Computed values

compound  symmetry  case  theory  remark  result  measured
(11-20) α-AlH3 surface  -  t_film = 6.7 Å  r2SCAN+D3(BJ)  doubtful: it includes the strain energy of another functional's geometry  surface formation energy 0.79 J m-2  -
(0001) β-Ge3N4 surface  P63/m  t_film = 6.2 Å  PBE0@PBE  -  calculated bandgap 2.85 eV  -
Sc3Sb3SeS2Te6  -  sheet  GGA-PBEsol  -  avg. NN distance rNN 2.826 Å; z_max − z_min of the atomic positions 6.738 Å; lattice parameter a 6.973 Å; average distance from Se to its 6 nearest neighbors 2.912 Å; average distance from S to its 6 nearest neighbors 2.852 Å  -
VSe2  P-3m1  freestanding sheet, layer count 2  r2SCAN+D3(BJ)  -  avg. NN distance rNN 2.468 Å; z_max − z_min of the atomic positions 9.304 Å; mean interlayer d-spacing 6.186 Å  -
InPN2O  Cm  -  GGA-PBEsol  -  electron effective mass 0.45 m0  -
WMoCuAl5  P4/mmm  -  SCAN  doubtful: it includes the strain energy of another functional's geometry  formation energy per atom -0.25 eV/atom  -
diamond-cubic Ge  Fd-3m  (111) surface, 16.6 Å film, hydrogen-capped  GGA-PBEsol  -  ionization energy 4.36 eV  -
Nb2AlC MAX phase  -  Zn_Al defect, on 1 of 8 sublattice sites  r²SCAN  -  N(E) within ~0.4 eV of EF 0.354 states/eV per atom  -
PtNi3Al4  Cmmm  -  PET-OMat-S (machine-learned potential)  -  average volume per atom 12.7 A^3/atom  -
(11-20) Al2CO surface  P-6m2  t_film = 8.6 Å  CHGNet 0.3.0 (machine-learned potential)  -  surface formation energy 0.79 J m-2  -
Cd2AsPSe6  -  neutral Cd vacancy (site 2 of 2) in a sheet, 30-atom cell  GGA-PBEsol  -  z_max − z_min of the atomic positions 3.612 Å; mean outward relaxation of the nearest neighbours around the defect -0.021 Å; maximum host-atom displacement 0.339 Å  -
(001) MnS2 surface  Pa-3  t_film = 11.0 Å  MACE-MPA-0 (machine-learned potential)  -  surface formation energy 0.77 J m-2  -
GaS  P63mc  -  MS2  -  hole effective mass mh* harmonically averaged over directions 0.498 m0  -
(100) VCoAg surface  Imm2  t_film = 5.9 Å  GGA-PBE  doubtful  surface formation energy 1.91 J m-2  -
(001) ordered Ge0.25Si0.75 surface  C2/m  film thickness: 6.7 Å, termination: H  HSE06@PBE  -  E_vac − E_CBM 3.19 eV  -
(100) C54 TiSi2 surface  -  t_film = 6.0 Å  LDA  -  N(E) within ~0.2 eV of EF 0.679 states/eV per atom  -
(111) Fe surface  Fm-3m  t_film = 7.9 Å  GGA-PBEsol  doubtful  surface formation energy 3.19 J m-2  Fe (phase not stated): mean surface energy 1.95 J/m² (crystal-vapour)
(11-20) ordered InP0.5Sb0.5 surface  R3m  t_film = 6.6 Å  PBEsol+D3(BJ)  -  ionization energy 4.80 eV  -
(100) Ti2Mo2CN surface  I-4m2  t_film = 6.4 Å  RPBE  doubtful: it includes the strain energy of another functional's geometry  surface formation energy 1.85 J m-2  -
Ge2WCrTe6  R3  -  LDA  -  magnetic moment per atom 0.45 μB per atom  -
TiPtSTe3  Pm  Bi_Te defect (site 2 of 3), on 1 of 12 sublattice sites  PBE+D3(BJ)  -  lattice parameter a 5.894 Å; lattice constant b 3.773 Å; lattice constant c 6.300 Å; mean dopant-site bond length (CN = 3) 2.848 Å; ΔV_atom/V_atom 0.186 %  -
Mg4MnO5  R-3m  neutral O vacancy (site 2 of 3), 40-atom cell, from the pure elements  LDA  doubtful: it includes the strain energy of another functional's geometry  E_form 6.01 eV  -
rock-salt ZnO  Fm-3m  (001) surface, 6.4 Å film  GLLB-SC  -  calculated bandgap 2.22 eV  bulk ZnO (wurtzite, P63mc): band gap 3.37 eV
ordered Na0.5Li0.5Pt2  F-43m  neutral Pt_Li defect, 24-atom cell, chemical potentials of the pure elements  GGA-PBE  -  E_form 2.69 eV  -